DFT-PBEsol run on rock-salt CrN (space group Fm-3m), (110) surface, 4.3 Å film (remark: not the ground state) finished: surface energy per unit area = 2.27 J m⁻²